compound	symmetry	case	theory	remark	result
Bi2S2Te	Immm	-	DFT-PBEsol	-	atomic volume 32 Å³ per atom
MnP-type NiGe	-	shear strain of +1.2% between the [100] and [001] directions	DFT (r2SCAN)	-	avg. NN distance rNN 2.324 Å; minimum first-shell distance around Ni 2.315 Å; distance from nickel to the furthest atom in its first coordination sphere 2.836 Å
orthorhombic Nb₅VCoCu	Pmm2, No. 25	-	PET-OMat-S (machine-learned potential)	-	atomic volume 16 Å³ per atom
tetragonal BaLa₂O₂	I4/mmm, No. 139	+3% biaxial (110) strain at constant perpendicular cell length	DFT (r2SCAN)	-	calculated band gap 0.0 eV
FeCo8	I4/mmm	+1% uniaxial strain along [110]	SevenNet-l3i5 (machine-learned potential)	-	atomic volume 11 Å³ per atom
tetragonal Ag₅Ni₄	I4/mmm, No. 139	-	EAM (force field)	-	lowest zone-centre optic mode frequency (negative when imaginary) 47.80 1/cm
cubic BeO₂	Pa-3, No. 205	-	hybrid DFT (HSE06)	doubtful	direction-averaged hole mass mh (harmonic mean) 1.022 m0
trigonal ZrV₂Se₄Te₂	P3m1, No. 156	-	rev-vdW-DF2	-	magnetization M 0.2 μ_B/atom